Simulation summary

Crystal, Symmetry, Theory, Calculated energy band gap [eV]
SnGeTe2, Cm, GW (G₀W₀@PBE), 0.6